Computed values

crystal, symmetry, case, functional, remark, result
SrLaZnNbO6, P21, (102) surface, r²SCAN, -, surface energy 1.20 J/m²
Cd5SeS4, R3m, -, HSE, -, computed least direct gap 1.71 eV
Ca₃CdZnAs₂Se₂, R3m, -, r²SCAN, -, volume 24.2 Å³ per atom
KB₄CN₃, Cmcm, -, r²SCAN, -, shear modulus 59 GPa; Young's modulus 145 GPa
Na₃VO₄, I4̄2m, helium interstitial, r²SCAN, in a cell of 16 atoms, binding energy of one added He atom -0.44 eV; volume that one added He atom takes up 4.1 Å³
RbTlPdI₄, Pmmm, -, HSE, -, computed band gap 1.62 eV
Cs₂AgVTe₄, Fddd, -, DD-r²SCANH with spin-orbit coupling, -, computed band gap 1.73 eV
LiBa₄Ta₃N₈, P2₁/c, -, r²SCAN, -, volume 18.1 Å³ per atom